{"compound": "Mo", "space_group": "Im-3m", "system": "cleavage through a sheet of Mn on Mo sites in the (100) plane, 2.52 Mn per nm² or 1 per 4 primitive cells of the plane, neutral cell, cut between atomic planes 1.58 Å apart", "method": "RPBE on rescaled r2SCAN geometries", "remark": "not checked against measurements; may be of another magnetic state", "relaxed cleavage energy (sum over both faces) [J/m²]": 5.55}